Calculations on Ba₂PtIn₂BiAs₂ (P3m1) with r2SCAN+rVV10 yield a calculated density of 7.10 g/cc, an E_hull (compound itself excluded from the hull) of 147 meV atom⁻¹, an E_coh per atom of 3.84 eV atom⁻¹ and a total density of states (TDOS) at E_F of 0.13 per eV per atom.

Calculations on GeSbSe (P222₁) with r2SCAN+D4 yield a calculated density of 5.18 g/cc.

Calculations on RuAs₄ (C2/c) with r2SCAN+rVV10 yield a calculated density of 6.89 g/cc and an E_coh per atom of 4.02 eV atom⁻¹.

With r2SCAN, we obtain for TaWC (P3m1) a calculated density of 15.93 g/cc, an E_hull (compound itself excluded from the hull) of 98 meV atom⁻¹, an E_coh per atom of 8.21 eV atom⁻¹ and a total density of states (TDOS) at E_F of 0.32 per eV per atom.

With HSE06, we obtain for ZrTiRu₂Rh₂Al₂ (R3̄m) a calculated density of 8.64 g/cc and an E_hull (compound itself excluded from the hull) of 10 meV atom⁻¹.

With r2SCAN+U, we obtain for Fe₆O₇ (P2₁/c) a calculated density of 5.59 g/cc and an E_hull (compound itself excluded from the hull) of 59 meV atom⁻¹.

Calculations on 1T-TaS2 (P-3m1) with optB86b-vdW yield a calculated density of 7.07 g/cc, an E_hull (compound itself excluded from the hull) of 20 meV atom⁻¹ and a total density of states (TDOS) at E_F of 0.50 per eV per atom. Experiment gives TaS2 (P-3m1) a density of 7.16 g/cm³ (1s, x-ray).

With HSE06, we obtain for Cs₂Hg₂ZnSnSb₄ (P4₂/mcm) a calculated density of 6.33 g/cc and an E_hull (compound itself excluded from the hull) of 103 meV atom⁻¹.

With r2SCAN+rVV10, we obtain for Rb6In3As5 (Cmce) a calculated density of 4.31 g/cc and an E_coh per atom of 2.58 eV atom⁻¹.

With r2SCAN+rVV10, we obtain for Rb₂Sn₂S₃ (I2₁3) a calculated density of 3.41 g/cc, an E_hull (compound itself excluded from the hull) of 60 meV atom⁻¹ and an E_coh per atom of 3.45 eV atom⁻¹.

With r2SCAN, we obtain for Y2PtB3C3Bi (R3) a calculated density of 6.83 g/cc, an E_coh per atom of 6.29 eV atom⁻¹ and a total density of states (TDOS) at E_F of 0.038 per eV per atom.

With r2SCAN, we obtain for MgSiAs₂ (C222) a calculated density of 3.60 g/cc, an E_hull (compound itself excluded from the hull) of 27 meV atom⁻¹ and an E_coh per atom of 3.42 eV atom⁻¹.